| formula | case | theory | remark | K 2p binding energy minus that of interstitial potassium in charge state +1 [eV] |
|---|---|---|---|---|
| alpha-quartz SiO2 | K_i-Zr_Si, charge +1, atom: K with 8 O at 2.43 to 2.96 Å and 5 Si at 2.99 to 3.13 Å, part of the defect | HSE06 ΔSCF on r2SCAN geometries | such values missed their lab check, which had only other elements | -0.11 |